DFT results

crystal & space group & functional & result \\
\hline
CaBr4 & P-1, triclinic & r2SCAN+rVV10 & average QTAIM atomic volume of Ca 14.0 Å^3; average QTAIM atomic volume of Br 34.7 Å^3 \\
Ba2SrCrN4 & Pmmn & DFT (r2SCAN) & average QTAIM atomic volume of Ba 25.0 Å^3; average QTAIM atomic volume of Sr 19.2 Å^3; average QTAIM atomic volume of Cr 8.0 Å^3; average QTAIM atomic volume of N 17.4 Å^3 \\
V2La5KO13 & C2/m, monoclinic & DFT (r2SCAN) & average QTAIM atomic volume of K 16.9 Å^3; average QTAIM atomic volume of La 19.0 Å^3; average QTAIM atomic volume of V 7.5 Å^3; average QTAIM atomic volume of O 15.8 Å^3 \\
NiCo4Zr & F-43m, cubic & DFT (r2SCAN) & average QTAIM atomic volume of Zr 12.7 Å^3; average QTAIM atomic volume of Co 12.3 Å^3; average QTAIM atomic volume of Ni 13.5 Å^3 \\
B19 IrW & - & DFT (r2SCAN) & average QTAIM atomic volume of W 13.0 Å^3; average QTAIM atomic volume of Ir 16.7 Å^3 \\
InSc5 & Cmmm, orthorhombic & DFT (r2SCAN) & average QTAIM atomic volume of Sc 19.5 Å^3; average QTAIM atomic volume of In 40.6 Å^3 \\
Pd13Sb2 & P-1 & DFT (r2SCAN) & average QTAIM atomic volume of Pd 15.4 Å^3; average QTAIM atomic volume of Sb 16.4 Å^3 \\
Zn2MgSc & Cmcm, orthorhombic & DFT (r2SCAN) & average QTAIM atomic volume of Sc 12.5 Å^3; average QTAIM atomic volume of Mg 6.5 Å^3; average QTAIM atomic volume of Zn 26.0 Å^3 \\
Cm4O3Br4 & Pmm2 & r2SCAN+rVV10 & average Bader volume of Cm 20.4 Å^3; average QTAIM atomic volume of O 11.9 Å^3; average QTAIM atomic volume of Br 31.6 Å^3 \\
ZnHfCa & P4/nmm, tetragonal & DFT (r2SCAN) & average QTAIM atomic volume of Ca 19.0 Å^3; average QTAIM atomic volume of Hf 19.2 Å^3; average QTAIM atomic volume of Zn 33.7 Å^3 \\
Ni12LaB6 & Cmc2_1, orthorhombic & DFT (r2SCAN) & average QTAIM atomic volume of La 19.6 Å^3; average QTAIM atomic volume of Ni 10.5 Å^3; average QTAIM atomic volume of B 7.8 Å^3 \\
Ni9Mg2Nd & R-3m, rhombohedral & DFT (r2SCAN) & average QTAIM atomic volume of Nd 17.1 Å^3; average QTAIM atomic volume of Mg 5.8 Å^3; average QTAIM atomic volume of Ni 14.5 Å^3 \\
PbNp2O8 & C2/m & DFT (r2SCAN) & average QTAIM atomic volume of Pb 23.2 Å^3; average QTAIM atomic volume of Np 13.8 Å^3; average QTAIM atomic volume of O 15.6 Å^3 \\
FeBr2·4H2O & P2_1/c, monoclinic & r2SCAN+U+rVV10 & average QTAIM atomic volume of Fe 10.3 Å^3; average QTAIM atomic volume of O 17.1 Å^3; average QTAIM atomic volume of H 2.2 Å^3; average QTAIM atomic volume of Br 37.7 Å^3 \\
GaZnY2 & P4/mmm, tetragonal & DFT (r2SCAN) & average QTAIM atomic volume of Y 17.4 Å^3; average QTAIM atomic volume of Zn 26.4 Å^3; average QTAIM atomic volume of Ga 29.4 Å^3 \\
CoBiO3 & Pnma, orthorhombic & r2SCAN+U & average QTAIM atomic volume of Bi 16.3 Å^3; average QTAIM atomic volume of Co 7.6 Å^3; average QTAIM atomic volume of O 11.7 Å^3 \\